HSE12s run on Rh5Zn, (101) film, about 10 Å thick ({331} on the underlying cubic axes), with Pt for the outermost Rh finished: calculated band gap = 0.00 eV